{"compound": "CdAl4S7", "space_group": "C2", "method": "r2SCANh", "computed least direct gap [eV]": 4.05, "density [g/cm³]": 2.78, "energy above competing phases [meV/atom]": 15}
{"compound": "Cd3GaSb3", "space_group": "Cc", "method": "r2SCAN+rVV10", "computed band gap [eV]": 0.00}
{"compound": "ScCoB2", "space_group": "Pnma", "method": "DFT-PBE", "density [g/cm³]": 5.14, "energy above competing phases [meV/atom]": 12, "cohesive energy [eV/atom]": 6.10, "states at Fermi level [per eV per atom]": 0.24}
{"compound": "chromium antimonate", "space_group": "Cmmm", "method": "DFT (HSE06)", "band gap of the HSE06 run from which G0W0 starts [eV]": 2.98}
{"compound": "B1 Br1 F6 S1", "space_group": "Cm", "method": "r2SCAN+D4", "net magnetic moment [μB/atom]": 0.00}
{"compound": "Ba3CoO4 (barium cobalt oxide)", "space_group": "C2/c", "method": "r2SCAN+U", "remark": "the magnetic order is undecided", "largest atomic moment [μB]": 2.32, "magnetisation [T]": 0.23, "lead of parallel spins over the best other order [meV per magnetic atom]": 0.5}
{"compound": "Ca2MgSi2O7", "space_group": "P-421m", "observed": "formation enthalpy -3864.8 kJ/mol (akermanite, 298 K)", "method": "DFT-HSE06", "formation energy [eV/atom]": -3.08}
{"compound": "RbTiCl3 (rubidium titanium chloride)", "space_group": "R-3c", "method": "r2SCAN+U+rVV10", "largest atomic moment [μB]": 1.57, "magnetisation [T]": 0.00, "lead of parallel spins over the best other order [meV per magnetic atom]": -4}